twin boundary parallel to (1̄01) in β-phase Ga₂O₃ by r2SCAN meta-GGA => largest interstitial void radius, measured to the nearest nucleus 2.20 Å